Simulation summary

## SnCaN2 in Pna2_1, No. 33
DFT-HSE06 results
volume: 16 Å³/atom

## MnNiCuO4 in P4_122, No. 91
r2SCAN+U results
volume: 10 Å³/atom

## tau1-Al3Fe3Si2
DFT-r2SCAN results
volume: 12 Å³/atom

## Cr2GeC in Pmmn
DFT-r2SCAN results
volume: 12 Å³/atom